Calculated properties

crystal & space group & method & net spin moment [μ_B/atom] \\
\hline
Sc$_{6}$Hf$_{3}$C$_{8}$ & P$\bar{3}$1m & r²SCAN & 0.00 \\